DFT results

Within r2SCAN+rVV10, AuInBi (P63mc) is found to have an atomic volume of 26 Å³ per atom. Within DFT-PBEsol, CaGeTe2 (No. 1) is found to have a unit-cell edge length a of 4.300 Å, a cell length b of 4.413 Å, a c of 6.210 Å, a density ρ of 5.187 g/cm³, a mean nearest-neighbour distance of 2.890 Å and a mean separation ⟨d⟩ between germanium and its 3 closest neighbors of 2.844 Å. Within DFT-PBEsol, FrCs3Cl4 (No. 65) is found to have a Debye temperature from elastic constants of 125.6 K. K2HfI6 (R-3) was studied in TASK (remark: doubtful), where its average electron effective mass equals 1.61 m_e.